formula	system	functional	remark	shortest bond length C-C [Å]	longest bond length C-C [Å]	bond length C-Ru [Å]	height above the adsorbate-free surface's top heavy atom [Å]
dried a-SiO2 slab with a free OH coverage of 1.4 nm⁻² and strained Si exposed at the surface	C atom (bonded to 3 C and Ru; one of 3 alike) of intact adsorbed (2,4-dimethylpentadienyl)(ethylcyclopentadienyl)ruthenium, coverage 0.69 per nm²	r2SCAN+rVV10	one small patch, and a learned potential made the glass; the surface is metastable, as it has a lower form	1.42	1.50	2.24	4.1